RbBiS₂ (R3m, #160) | r2SCAN+rVV10 shifted to the HSE06 gap | refractive index for 589 nm light polarised normal to the c axis: 3.12 | n (E ∥ c, λ = 589 nm): 2.79
Mn2Au4Zn3 (C2/m) | r2SCAN meta-GGA | formation energy per atom: -0.23 eV/atom